Calculated properties

* Ru (P63/mmc), ordered alloy with Co on 1 of 16 Ru sites, neutral Ru15Co cell of symmetry P-6m2, in tension along [0001], other stresses relaxed: r²SCAN d(Ru–Ru) (most elongated Ru–Ru bond, tensile strain ε = 0%) 2.631 Å, d(Ru–Ru) (most elongated Ru–Ru bond, tensile strain ε = 1%) 2.645 Å, d(Ru–Ru) (most elongated Ru–Ru bond, tensile strain ε = 2.5%) 2.668 Å, d(Ru–Ru) (most elongated Ru–Ru bond, tensile strain ε = 5%) 2.708 Å, d(Ru–Ru) (most elongated Ru–Ru bond, tensile strain ε = 7.5%) 2.762 Å, d(Ru–Ru) (most elongated Ru–Ru bond, tensile strain ε = 8.8%) 2.822 Å
* reaction Ir(CH2CHCHCH2)Cp(g) + 31/10 N2H4(g) → Ir(s) + 31/5 HCN(g) + 3 H2(g) + 14/5 CH4(g): RPBE//rev-vdW-DF2 (remark: this method missed its lab check, putting depositions too far uphill) reaction energy (electronic) 1.39 eV, free energy change of the reaction at 200 °C, 1 bar of each gas -5.50 eV, free energy change of the reaction at 300 °C, 1 bar of each gas -6.67 eV, free energy change of the reaction at 400 °C, 1 bar of each gas -7.84 eV